Calculated properties

Calculations on BaCa2Au2 (Cmc21) with DFT-r2SCAN yield an elastic modulus c44 of 11.3 GPa, an elastic modulus c55 of 11.6 GPa and an elastic modulus c66 of 16.9 GPa.
With DFT-r2SCAN, we obtain for RbK2Cu3P2 (R-3m) a Rb 4p orbital occupancy per atom of 6.0, a normalized first moment of the occupied Rb 4p projected density of states about the VBM of -12.21 eV, a K 3p orbital occupancy per atom of 6.0, a normalized first moment of the occupied K 3p projected density of states about the VBM of -14.47 eV, a Cu 3d orbital occupancy per atom of 9.8 and a normalized first moment of the occupied Cu 3d projected density of states about the VBM of -2.10 eV.
With r²SCAN+U, we obtain for CoP₄O₁₂ (P1̄) a m*_DOS (electrons) of 8.8 m0, an effective density of states at the conduction band edge at 300 K of 6.5e+20 cm⁻³, an energy separation to the next conduction band of the same spin of 0.02 eV, an energy offset to the CBM of the other spin channel of 0.18 eV, an effective mass of a hole (m*h) of 11 m0 and a density of states effective mass of holes of 11 m0.
With DFT-r2SCAN, we obtain for Ag2Au3Sn (Cmmm) a ΔHf of 0.0 eV per atom.
Calculations on Y2Pt4Ga5 (Fmmm) with DFT-r2SCAN yield an elastic modulus c11 of 219 GPa, an elastic modulus c12 of 89.6 GPa, an elastic modulus c13 of 107 GPa, an elastic modulus c22 of 186 GPa, an elastic modulus c23 of 111 GPa and an elastic modulus c33 of 233 GPa.
Calculations on In₄SiS₄ (Cc) with r²SCAN+rVV10 yield a mean atoms-in-molecules (AIM) charge on In of 0.60 e, a mean atoms-in-molecules (AIM) charge on Si of 2.68 e and a mean atoms-in-molecules (AIM) charge on S of -1.27 e.
Calculations on Au₁₄CrMg (P4/mmm) with DFT-r2SCAN yield a magnetic moment per atom of 0.3 μB/atom.
Calculations on AgCu₃Sc₄ (Pmmm) with DFT-r2SCAN yield a ΔHf of -0.3 eV per atom.
Calculations on NpNa₃S₄ (P2/c) with r²SCAN shifted to the HSE06 gap yield a refractive index for 589 nm light polarised parallel to the c-axis of 1.66, a n(589 nm) for E ⊥ bc of 2.81 and a b-axis refractive index at 589 nm of 3.14.
With r²SCAN shifted to the HSE06 gap, we obtain for tetragonal SrHfO3 (I4/mcm) an ordinary index no at 589 nm (E ⊥ c) of 1.98 and a refractive index for 589 nm light polarised parallel to the c-axis of 2.00.
Calculations on C₁₀H₈F₂O₂ (P1̄) with r²SCAN+rVV10 yield a nearest-neighbour C–H distance of 1.08 Å, a nearest-neighbour C–O distance of 1.22 Å, a nearest-neighbour C–F distance of 1.36 Å and a C–C nearest-neighbor distance of 1.47 Å.
With DFT-r2SCAN, we obtain for Mg₁₀SrBa (Pmmm) a ΔHf of -0.1 eV per atom.
Calculations on CdAgF₄ (I4/mcm) with DFT-r2SCAN yield a magnetic moment per atom of 0.0 μB/atom.
With DFT-r2SCAN, we obtain for Zr2Rh4Pt2B (I4/mmm) an interband imaginary permittivity ε″ at 3 eV of 28 and an interband imaginary permittivity ε″ at 5 eV of 10.
Calculations on Ga₂CuIr₂MnV₂ (P4̄m2) with DFT-r2SCAN yield a fractional change in magnetic moment per fractional change in volume of 1.13 and a bulk modulus B of 201 GPa.
With DFT-r2SCAN, we obtain for AlMnSc₂C (P4/mmm) a cell volume per atom of 16 A^3/atom.